Simulation summary

## InGaZnO$_{4}$ in a low-density amorphous state at 4.75 g/cm³, In atom (with a share of the trapped electrons; neighbours O at 2.16, 2.19 and 2.23 Å; nearest metal Zn at 2.62 Å; 1.71 Å from the defect) at an O vacancy holding one H (charge -1; as H on metal; the missing O was bonded to 1 In, 1 Ga and 1 Zn; nearest metals In at 1.7 Å, Zn at 1.8 Å, Ga at 2.3 Å, In at 3.7 Å and In at 4.2 Å)
r2SCAN meta-GGA results
remark: not checked against measurements; a learned potential made the glass; metals trap two of the electrons, and in HSE06 such forms are almost never as stable as charge +1; without the cell's charged background, about 0.2 eV higher per unit of positive charge; with the core hole its sign may differ
initial-state ΔBE(In 1s) vs. the In mean in the defect-free film: 0.11 eV
In 1s binding energy shift in the initial-state approximation, relative to the same atom without the defect: -0.33 eV

## alpha-quartz SiO$_{2}$ (P3$_{2}$21), $\mathrm{Nb_{Si}}$ center, charge-state-specific ground-state geometry
DD-r2SCAN results
remark: the supercell may bias an open shell's anisotropy; not checked against measurements
dE_f/dε_∥ ((001) biaxial strain, tension positive, charge state -1, E$_{F}$ = E$_{VBM}$): -91 meV/%
strain derivative of the defect formation energy for uniaxial stress along [100] (tensile strain positive), charge state -1, E$_{F}$ at the VBM, minimum over defect orientations: -61 meV/%
max. dE_f/dε over orientations (uniaxial stress ∥ [100], tensile ε > 0, q = -1, E$_{F}$ = E$_{VBM}$): 6 meV/%